1. ZrTi$_2$GeO$_8$ (Pm, no. 6): MACE-MPA-0 (machine-learned potential) formation energy -2.87 eV/atom
2. Fe$_2$CoNiB$_2$ (Fmm2, no. 42): PBEsol (remark: doubtful: it includes the strain energy of another functional's geometry) formation energy -0.34 eV/atom
3. ordered W$_{0.5}$Mo$_{0.5}$Te$_2$, two-dimensional crystal: WC (remark: doubtful: it includes the strain energy of another functional's geometry) formation energy -0.18 eV/atom
4. CrFeAs (P4/nmm, no. 129): SevenNet-0 (machine-learned potential) (remark: doubtful: it relaxed to a cell whose proportions differ from the given one's by over 8%) formation energy -0.19 eV/atom
5. Ta2WPtSi2Ge2 (Pm): r2SCAN (remark: doubtful: it includes the strain energy of another functional's geometry) formation energy -0.02 eV/atom
6. Ta3CN2 (Amm2): PET-MAD-S 1.6 (machine-learned potential) formation energy -1.00 eV/atom
7. PtPdTe$_2$Se$_2$ (Pm, no. 6): MACE-MPA-0 (machine-learned potential) (remark: doubtful: it includes the strain energy of another functional's geometry) formation energy -0.34 eV/atom
8. La$_2$PtAuAl$_6$ (Cm, no. 8): PBEsol formation energy -0.76 eV/atom
9. ordered K$_{1.5}$Na$_{0.5}$Se (P$\bar{4}$m2, no. 115): PBE formation energy -1.07 eV/atom
10. Au$_3$Cu$_5$Sn$_8$ (P2/m, no. 10): PET-MAD-S 1.6 (machine-learned potential) formation energy -0.04 eV/atom
11. Co2SbAsS2 (P21): PET-OMat-S (machine-learned potential) formation energy -0.38 eV/atom
12. InGa$_2$Al$_3$As$_6$ (Cm, no. 8): PET-OMat-S (machine-learned potential) formation energy -0.37 eV/atom
13. Al$_3$AsPSb (C222$_1$, no. 20): r2SCAN formation energy -0.50 eV/atom
14. YSc5N6 (C2/m): r2SCAN (remark: doubtful: it includes the strain energy of another functional's geometry) formation energy -2.13 eV/atom
15. ordered Zn$_{0.5}$Cd$_{0.5}$SeO$_3$ (P2$_1$/c, no. 14): SevenNet-0 (machine-learned potential) formation energy -1.04 eV/atom
16. PbSi$_9$ (R3m, no. 160): PBE formation energy 0.16 eV/atom